Computed values

Calculations on B_Pb in rocksalt PbSe (Fm-3m) with HSE06 hybrid DFT (remark: this method missed its lab check) yield a highest thermodynamically stable charge state of 1 e and a lowest stable defect charge state of 0.00 e. Calculations on the aqueous cleavage of the Ge-O bond of Ge(GeH3)2(OH)-OGeH3 (a cluster model of germanium's native oxide) by water (3 additional explicit water molecules, pure water, direct pathway without an adduct) with r2SCAN-D4/SMD//B3LYP-D4 (remark: this method missed its lab check) yield an overall free-energy barrier ΔG‡ (25 °C, largest climb from the reactants or any earlier minimum) of 80.0 kJ/mol and a log10 of the per-bond transition state theory rate in s⁻¹ at 25 °C in pure H2O of -1.2. Calculations on an In atom (bonded to 5 O; 3.85 Å from the defect) at interstitial H (charge -1; as a hydroxyl; nearest metals In at 2.4 Å, Ga at 2.6 Å, In at 2.8 Å, Ga at 3.1 Å and Ga at 3.3 Å) in amorphous In-Ga-O with In:Ga = 1:1 with r2SCAN meta-GGA (remark: not checked against measurements; a learned potential made the glass; metals trap two of the electrons, and in HSE06 such forms are almost never as stable as charge +1; without the cell's charged background, about 0.2 eV higher per unit of positive charge; with the core hole its sign may differ) yield an In 1s XPS binding energy shift (initial-state approximation) referenced to the mean of all In sites in the defect-free film of -0.35 eV and an initial-state chemical shift of the In 1s XPS binding energy from the same atom's defect-free value of -0.32 eV. With r2SCAN+rVV10//rev-vdW-DF2, we obtain for SiH2Cl2 on the Co/Si-terminated (100) surface of CoSi at an initial CH2CHCH2 coverage of 3.4 nm⁻² (simulation cell of 1.17 nm² in the surface plane) (remark: the same calculation in rev-vdW-DF2 missed its lab check on clean surfaces; the layer rearranges into a higher form than its reference, and a lower one may exist; an adsorbed state may be short-lived; it may split as it lands; the slab's lower magnetic state isn't used) an adsorption energy E_ads (negative = bound) of -1.37 eV and an adsorption energy relative to that on the clean surface (positive = destabilized) of 0.50 eV. Calculations on an ordered monolayer of the carboxylic acid C7HF5O2 (R-COOH → RCOO* + ½ H2, R = pentafluorophenyl) on bare Ir(111) substrate (molecules packed at 3.93 per nm², 2 to a cell) with rev-vdW-DF2 yield a mean number of surface anchoring bonds of 2 per molecule and a mean bonding distance between oxygen in the molecule and iridium in the surface of 2.11 Å. Calculations on Si3H8* → SiH3SiHSiH3* + H* on Ru/Si-terminated CsCl-type RuSi(110) with 14.4 Si/nm² preadsorbed (simulation cell of 0.97 nm² in the surface plane) with optB88-vdW//rev-vdW-DF2 (remark: not checked against measurements; the surface itself rearranges) yield an energy change of the surface reaction, each species adsorbed on its own of -0.67 eV. With r2SCAN+rVV10 on r2SCAN geometries, we obtain for one impact of a neutral 15 eV Ar atom on monolayer of WSe2 (incident along the normal, on a line that passes 0.51 Å from Se at the top and 1.48 Å from W 1.7 Å below the top, slab at 0 K, at the moment of the greatest force on the projectile) (remark: not checked against measurements; one trajectory, not a mean) an E_pot relative to the resting slab plus the isolated projectile of 9.50 eV. Calculations on a top Al atom (originally bonded to 3 F and 3 O) carrying 2 NH3 on fluorinated α-Al2O3(0001) with 10.2×10¹⁴ F/cm² (1.37 nm² cell of a rebuilt version of the surface) with r2SCAN+rVV10 (remark: a state may be metastable; the surface has many rebuilt forms, and lower ones may exist) yield a Δz of the Al atom (positive outward) of 0.17 Å.